Simulation summary

Task: estimate the rev-vdW-DF2 result for adsorbed CN on Ir(211) (remark: this method missed its lab check).
Answer: formation energy (gas-phase references: CH4, NH3, H2) 1.57 eV

Q: What does optB88-vdW//rev-vdW-DF2 give for adsorbed CH2CC on Ru(10-11) (remark: the same calculation in rev-vdW-DF2 missed its lab check)?
A: The formation energy (reference species: CH4(g), H2(g)) is 2.54 eV.